B27-TiB, +0.5% (001) biaxial strain by PBE+rVV10L → density of states within about 0.2 eV of the Fermi level 0.491 states/eV per atom